[optB88-vdW+U] CrSnO2 (P63/mmc, hexagonal): magnetic moment = 0.7 μ_B/atom
[rVV10] ordered SnS0.5Se1.5 (P-1, triclinic) (remark: doubtful: the gap is so narrow that the bands may be crossed or inverted): calculated lowest direct bandgap = 0.203 eV
[r²SCAN] Ba5MgS6 (C2/m, monoclinic) (remark: without LO-TO splitting): highest Γ-point phonon frequency = 247 cm^-1
[SevenNet-l3i5 (machine-learned potential)] RuNiCuAl2 (I4mm, tetragonal), uniaxial strain ε = +1.2% along [110]: atomic volume = 13 Å³ per atom
[GGA-PBEsol] Y3C (Immm, orthorhombic): atomic volume = 25 Å³ per atom
[GGA-PBEsol] InAl2P2As (Imm2): aggregate shear-wave velocity VS = 3.219 km s⁻¹, θD^el = 377.0 K
[r²SCAN] CdZnSSe (Pmm2, orthorhombic): atomic volume = 24 Å³ per atom
[HSE] V4C2AsSe (P-6m2, hexagonal): calculated band-gap energy = 0.0 eV